First-principles data

Hf12Te3S [P1, No. 1]
functional: r2SCAN meta-GGA
mean distance from S to its 9 nearest neighbours: 2.790 Å